Simulation summary

| Formula | Space group | Case | Functional | Remark | Result |
|---|---|---|---|---|---|
| rhombohedral BaSb2B2O7 | R32, No. 155 | hole trapped by its own lattice distortion | r2SCAN | - | self-trapping energy 0.18 eV; Et − Ev 1.33 eV; distortion energy E_dist 1.15 eV |
| monoclinic BaSr5Te6 | C2/m, No. 12 | (111) slab, terminated by Sr2Te2 over BaSrTe2, from the bulk band edges | r²SCAN+rVV10 | - | conduction band minimum below the vacuum level 2.7 eV |
| tetragonal ZnGa2S4 (zinc gallium sulfide) | P-42m, No. 111 | Zn-on-Ga antisite (Zn(Ga)), in the growth that favours it most | r²SCAN with HSE06 band edges | further charges may be stable | formation energy with the Fermi level at midgap 0.36 eV |
| rhombohedral NaGdSe2 | R-3m, No. 166 | (10-11) slab, terminated by a half-occupied layer of Na over Se | r²SCAN+rVV10 | - | specific surface energy 0.8 J m-2 |